Calculations on recoil-free γ-ray resonance absorption by antimony-121 in monoclinic Ca2GaSbP in P21/m, no. 11 with r2SCAN+rVV10 yield a Sb Mössbauer isomer shift with respect to InSb of 0.51 mm/s, a Sb quadrupole coupling constant of 6.40 mm/s, a V_zz(Sb) of -14.6 ×10²¹ V/m² and an EFG asymmetry (Sb) of 0.39.